Computed values

a learned potential, on a structure that the potential relaxed and DFT didn't gives SiB2O5 (P21) a mean atomic volume of the structure optimised with a machine-learned potential and not with DFT of 11.66 Å3/atom, a MLFF formation energy E_form of the MLFF-optimised structure without DFT re-optimisation of -2.789 eV/atom and a MLIP energy above competing phases (MLIP-relaxed structure, no DFT relaxation) of 86 meV per atom. a learned potential, on a structure that the potential relaxed and DFT didn't predicts that SrB2C (R-3m) has a mean atomic volume of the structure optimised with a machine-learned potential and not with DFT of 13.00 Å3/atom, a MLFF formation energy E_form of the MLFF-optimised structure without DFT re-optimisation of -0.165 eV/atom and a MLIP energy above competing phases (MLIP-relaxed structure, no DFT relaxation) of 219 meV per atom. a learned potential, on a structure that the potential relaxed and DFT didn't gives BaMgO2 (I-42d) a mean atomic volume of the structure optimised with a machine-learned potential and not with DFT of 15.96 Å3/atom, a MLFF formation energy E_form of the MLFF-optimised structure without DFT re-optimisation of -2.836 eV/atom and a MLIP energy above competing phases (MLIP-relaxed structure, no DFT relaxation) of 163 meV per atom. a learned potential, on a structure that the potential relaxed and DFT didn't predicts that Co6Pd8Sn (P-3) has a mean atomic volume of the structure optimised with a machine-learned potential and not with DFT of 13.49 Å3/atom, a MLFF formation energy E_form of the MLFF-optimised structure without DFT re-optimisation of -0.119 eV/atom and a MLIP energy above competing phases (MLIP-relaxed structure, no DFT relaxation) of 68 meV per atom. a learned potential, on a structure that the potential relaxed and DFT didn't predicts that Al2C3N6 (R-3c) has a mean atomic volume of the structure optimised with a machine-learned potential and not with DFT of 10.49 Å3/atom, a MLFF formation energy E_form of the MLFF-optimised structure without DFT re-optimisation of -0.451 eV/atom and a MLIP energy above competing phases (MLIP-relaxed structure, no DFT relaxation) of 158 meV per atom. a learned potential, on a structure that the potential relaxed and DFT didn't predicts that ZrFeAl4 (P4/mmm) has a mean atomic volume of the structure optimised with a machine-learned potential and not with DFT of 15.29 Å3/atom, a MLFF formation energy E_form of the MLFF-optimised structure without DFT re-optimisation of -0.412 eV/atom and a MLIP energy above competing phases (MLIP-relaxed structure, no DFT relaxation) of 38 meV per atom. a learned potential, on a structure that the potential relaxed and DFT didn't gives Ta2Ir5Si (P4/mbm) a mean atomic volume of the structure optimised with a machine-learned potential and not with DFT of 14.74 Å3/atom, a MLFF formation energy E_form of the MLFF-optimised structure without DFT re-optimisation of -0.590 eV/atom and a MLIP energy above competing phases (MLIP-relaxed structure, no DFT relaxation) of 144 meV per atom. a learned potential, on a structure that the potential relaxed and DFT didn't gives MgNi4Be8 (I4/mmm) a mean atomic volume of the structure optimised with a machine-learned potential and not with DFT of 9.58 Å3/atom, a MLFF formation energy E_form of the MLFF-optimised structure without DFT re-optimisation of -0.212 eV/atom and a MLIP energy above competing phases (MLIP-relaxed structure, no DFT relaxation) of 108 meV per atom. a learned potential, on a structure that the potential relaxed and DFT didn't predicts that Ti5Fe3C (P4/mmm) has a mean atomic volume of the structure optimised with a machine-learned potential and not with DFT of 12.92 Å3/atom, a MLFF formation energy E_form of the MLFF-optimised structure without DFT re-optimisation of -0.385 eV/atom and a MLIP energy above competing phases (MLIP-relaxed structure, no DFT relaxation) of 50 meV per atom. a learned potential, on a structure that the potential relaxed and DFT didn't predicts that BeSi2B10C2 (C2) has a mean atomic volume of the structure optimised with a machine-learned potential and not with DFT of 8.53 Å3/atom, a MLFF formation energy E_form of the MLFF-optimised structure without DFT re-optimisation of -0.005 eV/atom and a MLIP energy above competing phases (MLIP-relaxed structure, no DFT relaxation) of 176 meV per atom. a learned potential, on a structure that the potential relaxed and DFT didn't gives PbMnSiO4 (Pnma) a mean atomic volume of the structure optimised with a machine-learned potential and not with DFT of 13.85 Å3/atom, a MLFF formation energy E_form of the MLFF-optimised structure without DFT re-optimisation of -2.294 eV/atom and a MLIP energy above competing phases (MLIP-relaxed structure, no DFT relaxation) of 37 meV per atom. a learned potential, on a structure that the potential relaxed and DFT didn't predicts that TaAl (P4/mmm) has a mean atomic volume of the structure optimised with a machine-learned potential and not with DFT of 16.49 Å3/atom, a MLFF formation energy E_form of the MLFF-optimised structure without DFT re-optimisation of -0.235 eV/atom and a MLIP energy above competing phases (MLIP-relaxed structure, no DFT relaxation) of 66 meV per atom. Experiment gives TaAl (phase not stated) a formation enthalpy of -19.2 kcal/mol (298 K). a learned potential, on a structure that the potential relaxed and DFT didn't gives RhSbSe2 (P21/c) a mean atomic volume of the structure optimised with a machine-learned potential and not with DFT of 21.88 Å3/atom, a MLFF formation energy E_form of the MLFF-optimised structure without DFT re-optimisation of -0.440 eV/atom and a MLIP energy above competing phases (MLIP-relaxed structure, no DFT relaxation) of 109 meV per atom. a learned potential, on a structure that the potential relaxed and DFT didn't predicts that Na4CaTi4Te9 (I4/mmm) has a mean atomic volume of the structure optimised with a machine-learned potential and not with DFT of 26.85 Å3/atom, a MLFF formation energy E_form of the MLFF-optimised structure without DFT re-optimisation of -0.916 eV/atom and a MLIP energy above competing phases (MLIP-relaxed structure, no DFT relaxation) of 129 meV per atom. a learned potential, on a structure that the potential relaxed and DFT didn't gives CuPdSbSe3 (P212121) a mean atomic volume of the structure optimised with a machine-learned potential and not with DFT of 22.01 Å3/atom, a MLFF formation energy E_form of the MLFF-optimised structure without DFT re-optimisation of -0.339 eV/atom and a MLIP energy above competing phases (MLIP-relaxed structure, no DFT relaxation) of -5 meV per atom. a learned potential, on a structure that the potential relaxed and DFT didn't predicts that BiSc3Te6 (Pm) has a mean atomic volume of the structure optimised with a machine-learned potential and not with DFT of 30.78 Å3/atom, a MLFF formation energy E_form of the MLFF-optimised structure without DFT re-optimisation of -1.087 eV/atom and a MLIP energy above competing phases (MLIP-relaxed structure, no DFT relaxation) of 19 meV per atom.